Calculated properties

formula & space group & system & method & remark & result \\
\hline
ordered Na$_{0.5}$Li$_{1.5}$BeTeS & Cm, no. 8 & - & optPBE-vdW & - & computed VBM–CBM gap 2.73 eV \\
In$_2$BP$_3$ & I$\bar{4}$m2, no. 119 & +3% strain along the [001] axis, no transverse cell relaxation & DFT (PBEsol) & - & strain energy per atom 8.335 meV atom⁻¹; uniaxial stress (tension positive) 4.502 GPa \\
Hf3TaSe6Te2 & P2/m & - & DFT (r2SCAN) & - & electronic density of states near the Fermi level (within about 0.4 eV) 0.283 states/eV per atom \\
MgAs$_2$ & I4$_1$22, no. 98 & - & DFT (PBEsol) & doubtful & low-frequency dielectric constant 16.2 \\